Within SG4, Ir₇Pb in Fm3̄m is found to have an E_form of 0.26 eV/atom.

Within hybrid DFT (HSE06), C₁₄H₁₄NiO₁₆ in P1̄ (remark: doubtful: it includes the strain energy of another functional's geometry) is found to have an E_form of -0.78 eV/atom.